First-principles data

Calculations on a (10-11) film of FeSn (about 8 Å thick) with LDA yield a mean density of states in a window of roughly ±0.2 eV centred on EF of 1.106 states/eV per atom, a spin polarization ratio near the Fermi energy of -31.97 % and a maximum local spin moment of 2.101 Bohr magnetons.

With GGA-PBEsol, we obtain for a (001) film of ScTi3 (about 9 Å thick ({0001} on the underlying hexagonal axes), with La for the outermost Sc) a mean density of states in a window of roughly ±0.2 eV centred on EF of 1.283 states/eV per atom.

With HSE06, we obtain for MgY2Cu2 (P4/mbm, No. 127) (remark: doubtful) a mean density of states in a window of roughly ±0.2 eV centred on EF of 0.812 states/eV per atom.

With r²SCAN, we obtain for a (1 1 0) slab of NiAuSn6 (C2/m, No. 12) (9.9 Å film) a mean density of states in a window of roughly ±0.2 eV centred on EF of 0.489 states/eV per atom.

Calculations on a (0001)-oriented film of Ir4Co (about 11 Å thick ({111} on the underlying cubic axes), with Ru for the outermost Ir) with MS1 yield a mean density of states in a window of roughly ±0.2 eV centred on EF of 1.072 states/eV per atom, a spin polarization ratio near the Fermi energy of -2.29 % and a maximum local spin moment of 1.751 Bohr magnetons.

Calculations on MgHf2Zr (P4mm, No. 99) with OFR2 yield a mean density of states in a window of roughly ±0.2 eV centred on EF of 0.939 states/eV per atom and an average Fermi velocity of 2.703 10⁵ m/s.

With GGA-PBEsol, we obtain for a (1 0 1) slab of U2N2Te (I4/mmm, No. 139) (11.0 Å film) a mean density of states in a window of roughly ±0.2 eV centred on EF of 1.681 states/eV per atom, a spin polarization ratio near the Fermi energy of 99.11 % and a maximum local spin moment of 1.518 Bohr magnetons.

With HSE06, we obtain for a (100) film of Ta8Pd (about 10 Å thick, with Nb for the outermost Ta) a mean density of states in a window of roughly ±0.2 eV centred on EF of 0.719 states/eV per atom.